DFT results

Formula  Space group  Case  Functional  Remark  Result
Ni₃Si  Pm3̄m, no. 221  Li impurity, rich limits from the elemental reference phases or the onset of spontaneous vacancy formation, neglecting secondary compound phases  RPBE on r²SCAN geometries  the same calculation in r2SCAN missed its lab check; this route is in doubt  activation energy for Ni-vacancy-mediated diffusion at equilibrium under Ni-rich conditions, referenced to the most stable site 2.41 eV; equilibrium activation energy Q for diffusion via Ni vacancies in the Si-rich limit, measured from its lowest-energy site 1.67 eV
NiAl  Pm3̄m, no. 221  Nb impurity, rich limits from the elemental reference phases or the onset of spontaneous vacancy formation, neglecting secondary compound phases  PBEsol on r²SCAN geometries  the same calculation in r2SCAN missed its lab check; this route is in doubt  activation energy for Ni-vacancy-mediated diffusion at equilibrium under Ni-rich conditions, referenced to the most stable site 6.12 eV; equilibrium activation energy Q for diffusion via Al vacancies in the Ni-rich limit, measured from its lowest-energy site 2.60 eV; equilibrium activation energy Q for diffusion via Ni vacancies in the Al-rich limit, measured from its lowest-energy site 2.77 eV; activation energy for Al-vacancy-mediated diffusion at equilibrium under Al-rich conditions, referenced to the most stable site 3.72 eV
Ni₂Al₃  P3̄m1, no. 164  Zr impurity, rich limits from the elemental reference phases or the onset of spontaneous vacancy formation, neglecting secondary compound phases  PBEsol on r²SCAN geometries  the same calculation in r2SCAN missed its lab check; this route is in doubt  activation energy for Ni-vacancy-mediated diffusion at equilibrium under Ni-rich conditions, referenced to the most stable site 6.51 eV; equilibrium activation energy Q for diffusion via Al vacancies in the Ni-rich limit, measured from its lowest-energy site 2.52 eV; equilibrium activation energy Q for diffusion via Ni vacancies in the Al-rich limit, measured from its lowest-energy site 2.38 eV; activation energy for Al-vacancy-mediated diffusion at equilibrium under Al-rich conditions, referenced to the most stable site 3.58 eV
Ni2Si  Pnma  dissolved Zr, rich limits set by the pure elements or spontaneous vacancies, ignoring other compounds  RPBE on r²SCAN geometries  the same calculation in r2SCAN missed its lab check; this route is in doubt  activation energy for Ni-vacancy-mediated diffusion at equilibrium under Ni-rich conditions, referenced to the most stable site 3.55 eV; equilibrium activation energy Q for diffusion via Ni vacancies in the Si-rich limit, measured from its lowest-energy site 1.62 eV